Q: What does DFT (LDA) give for Nb2MoS5Se (Cm)?
A: The density of electronic states g(E) within roughly 0.2 eV on either side of the Fermi level is 0.361 states/eV per atom.

Q: What does DFT-PBEsol give for ordered In0.75Al0.25Bi (R3m, No. 160)?
A: The density of electronic states g(E) within roughly 0.2 eV on either side of the Fermi level is 0.077 states/eV per atom.

Q: What does r2SCAN+rVV10 give for IrCuAl2 (Fm-3m, No. 225)?
A: The density of electronic states g(E) within roughly 0.2 eV on either side of the Fermi level is 0.344 states/eV per atom and the average Fermi velocity is 8.510 10⁵ m/s.

Task: estimate the DFT-r2SCAN result for Ti2Pt2Cu2InAl (P-4m2, No. 115).
Answer: density of electronic states g(E) within roughly 0.2 eV on either side of the Fermi level 0.405 states/eV per atom

Task: estimate the r2SCAN+rVV10 result for W2V2CN3 (Cmmm) (on the lattice of Ti2V2CN3).
Answer: density of electronic states g(E) within roughly 0.2 eV on either side of the Fermi level 0.663 states/eV per atom

Q: What does MS-B86bl give for YB2C2 (P4/mbm, No. 127)?
A: The density of electronic states g(E) within roughly 0.2 eV on either side of the Fermi level is 0.178 states/eV per atom.

Q: What does DFT-r2SCAN give for Ti3B4 (Immm, No. 71)?
A: The density of electronic states g(E) within roughly 0.2 eV on either side of the Fermi level is 0.308 states/eV per atom.

Task: estimate the DFT-HSE06 result for In3Se2S2 (C2/m, No. 12) (-1.5% biaxial strain parallel to (001)).
Answer: density of electronic states g(E) within roughly 0.2 eV on either side of the Fermi level 0.175 states/eV per atom, E_strain 3.524 meV per atom and ⟨σ_∥⟩ (tension positive) -1.581 GPa